Calculated properties

crystal & case & theory & remark & energy barrier for the back reaction from the adsorbed product complex [eV] \\
\hline
α-quartz SiO2(10-10) surface with 7.6 vicinal Si-OH groups per nm² & etch step (*O)SiF3 + HF(g) + H2O(g) → *OH + H2O(g) + SiF4(g) (HF breaking the last Si-O back bond, with H2O as the proton's relay; once the site has reacted with 2 HF), 1.31 nm² surface cell & HSE06-D3(BJ)//r2SCAN+rVV10 with a ωB97M-V cluster correction & r2SCAN+rVV10 missed its lab check on barriers; a higher saddle may lie on the way; a lower path may exist; the saddle covers only a later part of the step; the saddle covers only part of the step & 0.89 \\